compound; symmetry; system; functional; remark; surface energy [J/m²]
Hf2Rh2Au; P4/mbm; (100) surface, 3.7 Å film; r²SCAN; -; 1.84
Rh₈Pt (110) surface; I4/mmm, #139; 11.4 Å thick; HSE06; doubtful: it includes the strain energy of another functional's geometry; 2.76
Ca₂Ni₂Zn (100) surface; Immm, #71; 8.2 Å thick; HSE06; doubtful: it includes the strain energy of another functional's geometry; 0.92
Y₂Sb (100) surface; P4/nmm, #129; 6.6 Å thick; HISS+SOC; doubtful: it includes the strain energy of another functional's geometry; 0.98
Sr₂BiI (11-20) surface; R-3m, #166; 9.7 Å thick; HSE06; -; 0.49
CsKZn₂As₂ (11-20) surface; P-3m1, #164; 8.4 Å thick; r2SCAN+D4+SOC; doubtful: it includes the strain energy of another functional's geometry; 0.46
double perovskite La₂NiTiO₆ (010) surface; -; 11.1 Å thick; MACE-MPA-0+D3(BJ) (machine-learned potential); -; 1.38
SrCo2PAs; I4mm; (100) surface, 3.8 Å film; HSE06; doubtful: it includes the strain energy of another functional's geometry; 0.80
Nb₂C (diniobium carbide); P-3m1, #164; (10-10) facet, 13.5 Å thick; LDA; doubtful: it includes the strain energy of another functional's geometry; 3.41
KOsF6; R-3; (11-20) surface, 11.3 Å film; optPBE-vdW; doubtful: it includes the strain energy of another functional's geometry; 0.22
O3-LiMoO₂ (10-10) surface; -; 5.6 Å thick; HSE06; doubtful: it includes the strain energy of another functional's geometry; 1.67
BaLaTe₂ (11-20) surface; R-3m, #166; 11.6 Å thick; HSE06; doubtful: it includes the strain energy of another functional's geometry; 0.59
Fe2Pd6Ag; C2/m; (001) surface, 7.6 Å film; HSE06; doubtful: it includes the strain energy of another functional's geometry; 1.66
In2Al2AsSb3; P1; (010) surface, 11.0 Å film; PBEsol; -; 0.51
Au3AgCu2; P4/mmm; (110) surface, 8.0 Å film; r²SCAN; -; 1.20
Ir3Ni7; C2/m; (100) surface, 12.6 Å film; r²SCAN; -; 2.89
Nb₃N₂ (10-11) surface; R-3c, #167; 8.7 Å thick; TM; doubtful: it includes the strain energy of another functional's geometry; 2.79
BaScAuSe₃ (010) surface; P2₁/m, #11; 6.1 Å thick; PBEsol; -; 0.65
GaAl₂AsSb₂ (100) surface; I-4m2, #119; 4.2 Å thick; PBEsol+D3(BJ); doubtful: it includes the strain energy of another functional's geometry; 0.77
RuPtO₄ (010) surface; P2₁/c, #14; 4.5 Å thick; TM; doubtful: it includes the strain energy of another functional's geometry; 1.68
Ba₃LaO₄ (110) surface; Pmn2₁, #31; 11.5 Å thick; optPBE-vdW; doubtful: it includes the strain energy of another functional's geometry; 0.30
Mg₂YPd (001) surface; Cmcm, #63; 12.4 Å thick; r²SCAN; -; 1.00
IrSbS (010) surface; Pca2₁, #29; 12.0 Å thick; SevenNet-l3i5 (machine-learned potential); -; 0.83
Nb₂NiAl₃ (10-10) surface; P6₃/mmc, #194; 13.3 Å thick; HSE06; doubtful: it includes the strain energy of another functional's geometry; 2.30
GaTaO₄ (gallium tantalate); Pbcn, #60; (010) facet, 11.6 Å thick; MACE-MPA-0 (machine-learned potential); -; 0.90
NbCoAl; Pnma; (100) surface, 12.1 Å film; PBEsol; -; 2.57
AgCu₃ (001) surface; Imma, #74; 7.4 Å thick; r²SCAN; -; 1.15
TaAu₅ (10-10) surface; P-62m, #189; 17.1 Å thick; vdW-DF3-opt2; doubtful: it includes the strain energy of another functional's geometry; 1.55
RbNbS₃ (010) surface; Cmc2₁, #36; 6.1 Å thick; r²SCAN; doubtful: it includes the strain energy of another functional's geometry; 0.14
Ge₄C (11-20) surface; R-3m, #166; 3.7 Å thick; vdW-DF2; doubtful: it includes the strain energy of another functional's geometry; 0.31
Ta6WMo5; Immm; (001) surface, 20.3 Å film; r²SCAN; -; 2.87
ZrTiAg (110) surface; I4mm, #107; 8.7 Å thick; LDA; doubtful: it includes the strain energy of another functional's geometry; 1.98